Calculated properties

At the r²SCAN level, tetragonal Bi4Sc3ZrCd4 in I-42m shows a V/N of 26 Å³/atom.
At the PBEsol level, V10Si6C in P-31m shows an electronic density of states near the Fermi level (within about 0.4 eV) of 0.695 states/eV per atom.
At the r²SCAN+SOC level, a neutral Si vacancy in BaCuSi in P4/nmm (24-atom cell) shows an electronic density of states near the Fermi level (within about 0.4 eV) of 0.523 states/eV per atom.
At the r²SCAN level, a neutral Co vacancy in Ti2Co in I4/mcm (24-atom cell, Co-rich) shows a formation energy of 2.2 eV.